First-principles data

Task: estimate the optB88-vdW result for Pb incorporated on the Bi sublattice in HfZrBi (space group Pnma) (substitution level 1/8).
Answer: density of states N(E) averaged over approximately EF ± 0.4 eV 0.835 states/eV per atom